Calculated properties

a freestanding (110)-oriented monoclinic Hf$_{0.5}$Zr$_{0.5}$O$_{2}$ (P21/c) thin film with a thickness of 8 cation layers (interleaved Hf and Zr planes, each face modified by 2 replacement(s) of one O with 2 F per 38 Å² cell) was studied in r²SCAN+rVV10 (remark: not checked against measurements), where its cation layer 7–8 spacing (numbering from the higher-E$_{vac}$ side) equals 1.572 Å.